Computed values

Formula; System; Functional; Remark; log₁₀ of the surface reaction rate constant k (s⁻¹) from the adsorbed state at 25 °C; log₁₀ of the surface reaction rate constant k (s⁻¹) from the adsorbed state at 250 °C; log₁₀ of the surface reaction rate constant k (s⁻¹) from the adsorbed state at 600 °C
α-cristobalite SiO2(101) at 4.9 Si-CH3 groups/nm²; etch step (*O)3Si(CH3) + HF(g) + NH3(g) → (*O)3SiF + CH4(g) + NH3(g) (HF replacing CH3, with NH3 as the proton's relay), 1.63 nm² surface cell; transition-state theory on rev-vdW-DF2//r²SCAN+rVV10; r2SCAN+rVV10 missed its lab check on barriers; -13.1; -2.4; 3.3